First-principles data

[DFT-r2SCAN] Ga4O7Sr (#15), V_O^×, 8f site at (0.12, 0.26, 0.65), O-rich conditions: unrelaxed formation energy = 4.83 eV, change of net moment = 0.0 μB
[DFT-r2SCAN] Mg5SeS4 (I4/mmm), neutral S vacancy, site 4e at 0 0 0.1, S-rich: unrelaxed formation energy = 4.86 eV, change of net moment = 0.0 μB
[DFT-r2SCAN] hcp silver, V_Ag^×, Ag-rich: unrelaxed formation energy = 0.88 eV, change of net moment = 0.0 μB
[DFT-r2SCAN] GaHf5Sb3 (#193), V_Sb^×, Sb-rich: unrelaxed formation energy = 3.48 eV
[DFT-r2SCAN] YScO3 (Ibca), neutral Y vacancy, site 8d at 0.25 0.03 0, Y-rich: unrelaxed formation energy = 15.15 eV, change of net moment = 1 μB
[DFT-r2SCAN] Pd3S4Y (#223), V_Y^×, Y-rich: unrelaxed formation energy = 5.56 eV, change of net moment = 0.0 μB
[DFT-r2SCAN] HfNi2Si2 (#139), V_Ni^×, Ni-rich: unrelaxed formation energy = 1.63 eV, change of net moment = 0.0 μB
[DFT-r2SCAN] fergusonite gadolinium niobate, V_Nb^×, Nb-rich (remark: ends as O on Nb's site beside a vacancy of O): unrelaxed formation energy = 18.55 eV, change of net moment = 1 μB